DFT results

Ta3W3Ti2 [Immm]; EAM (force field) (remark: without LO-TO splitting); highest Γ-point phonon frequency: 318 1/cm
LaMo2SiGeC [P4mm]; PBEsol (remark: without LO-TO splitting); highest Γ-point phonon frequency: 538 1/cm
Sc6InBAl4N12 [Cm]; PET-OMAD-S+D3(BJ) (machine-learned potential) (remark: without LO-TO splitting); highest Γ-point phonon frequency: 1088 1/cm
V2W5 [C2/m]; MACE-MPA-0 (machine-learned potential) (remark: without LO-TO splitting); highest Γ-point phonon frequency: 279 1/cm
YAuO2 [P63/mmc]; PBEsol (remark: without LO-TO splitting); highest Γ-point phonon frequency: 684 1/cm
Si2H2Cl4 [P21/c]; r²SCAN+rVV10 (remark: without LO-TO splitting); highest Γ-point phonon frequency: 2275 1/cm
Ca2UP2O10 [C2/m]; PBEsol (remark: without LO-TO splitting); highest Γ-point phonon frequency: 1147 1/cm
MgIn2Se2Te2 [C2]; PET-MAD-S 1.6 (machine-learned potential) (remark: without LO-TO splitting); highest Γ-point phonon frequency: 269 1/cm
Co2Ga3 [P-3m1]; SevenNet-0 (machine-learned potential) (remark: without LO-TO splitting); highest Γ-point phonon frequency: 243 1/cm
LaFeCuAl5 [Imm2]; MACE-MPA-0 (machine-learned potential) (remark: without LO-TO splitting); highest Γ-point phonon frequency: 404 1/cm
Mn2Ni3AlS8 [R-3m]; PET-OMat-S (machine-learned potential) (remark: without LO-TO splitting); highest Γ-point phonon frequency: 381 1/cm
TiInF6 [R-3]; PBEsol (remark: without LO-TO splitting); highest Γ-point phonon frequency: 476 1/cm